[rVV10] SiSbSe₃ (R3̄), two-dimensional (2D) nanosheet, 2-layer slab: electron affinity χ = 4.68 eV
[DFT (PBEsol)] Nb6Fe2CuNi (Fmm2): enthalpy of formation = 0.09 eV per atom
[HSE06 hybrid DFT] MoNi₄ intermetallic (I4/m), (101) face, 8.9 Å thick film: workfunction = 4.70 eV
[DFT-LDA] H₂CdO₂ (Cm), Ag_Cd center, substitution level 1/6: net spin magnetic moment per cell = 1 μ_B, maximum local spin moment = 0.403 μ_B
[DFT (PBEsol)] calcium zinc germanide (Ca₅Zn₄Ge) (P4/mmm), (110) face, 7.6 Å thick film: surface energy = 0.76 J/m^2
[r2SCAN meta-GGA] LaCrP₂O₈ (P3̄), neutral V_O center (3-fold site), 36-site supercell, all Δμ = 0 relative to the elemental phases: formation energy = 4.57 eV
[r2SCAN+SOC] calcium copper aluminum germanide (Ca₂Cu₄AlGe₃) (P4̄m2), neutral Al_Cu center (site 3 of 3), 30-site supercell, all Δμ = 0 relative to the elemental phases (remark: doubtful: it includes the strain energy of another functional's geometry): formation energy = 0.22 eV
[HSE06 hybrid DFT] LaSc2In3 (P4/mmm), Ti substituting for Sc, 1 in 8: DOS within ~0.4 eV of EF = 0.594 states/eV per atom
[vdW-DF-cx] 1T-TaS₂: DOS within ~0.4 eV of EF = 0.462 states/eV per atom
[DFT (PBEsol)] CuAsO₂, two-dimensional (2D) nanosheet: valence band maximum below the vacuum level = 4.51 eV
[r2SCAN meta-GGA] CsSrF3 (P4/mbm), neutral Sr-on-Cs antisite, 40-atom cell: average nearest-neighbor outward relaxation at the defect site = -0.321 angstrom, maximum displacement of a host atom from its unrelaxed position = 0.750 angstrom
[rVV10] U₂CoPtSn intermetallic (Pmc2₁) (remark: doubtful): mean atomic volume = 21.0 Å³/atom
[HSE06+D3] ZrI₂Br (Amm2): mean atomic volume = 38.9 Å³/atom
[rVV10+SOC] NpOI (P4/nmm), two-dimensional (2D) nanosheet, 3-layer slab: net spin moment = 1.24 Bohr magnetons per atom
[MACE-MPA-0 (machine-learned potential)] NbW₂Mo intermetallic (F4̄3m): mean atomic volume = 16.5 Å³/atom
[r2SCAN meta-GGA] millerite (NiS), (112̄0) face, 9.4 Å thick film: DOS within ~0.2 eV of EF = 0.430 states/eV per atom
[PET-OMat-S+D3(BJ) (machine-learned potential)] scandium silver telluride (ScAgTe₂) (P4̄2₁m), (001) face, 18.2 Å thick film: surface energy = 0.53 J/m^2
[r2SCAN meta-GGA] CeAgCd₂ intermetallic (Fm3̄m), (110) face, 5.0 Å thick film: workfunction = 3.59 eV
[SevenNet-l3i5 (machine-learned potential)] CrNi₅ intermetallic (P4/mmm), (110) face, 8.6 Å thick film: surface energy = 2.32 J/m^2
[HSE06 hybrid DFT] potassium scandium selenide (KScSe₂) (R3m), (112̄0) face, 5.9 Å thick film: valence band maximum below the vacuum level = 4.80 eV
[r2SCAN+D3(BJ)] hexagonal Y₂O₃ (P3̄m1), (101̄1) face, 5.5 Å thick film: electron affinity χ = 1.33 eV; vs experiment: Y2O3 (Ia-3): electron affinity = 1.84 eV
[DFT (PBEsol)] iridium boride (Ir₃B₂) (Fdd2), neutral Nᵢ center, B-rich limit, 30-atom supercell: formation energy = 2.80 eV
[DFT (PBEsol)] In5GaTeSe5, sheet (remark: doubtful): valence band maximum below the vacuum level = 5.61 eV
[DFT-LDA] Sc₆P₂Te₃S (P1̄): DOS within ~0.4 eV of EF = 0.476 states/eV per atom